Simulation summary

CrRh4 (space group #139) by r2SCAN => volume 13.3 Å³ per atom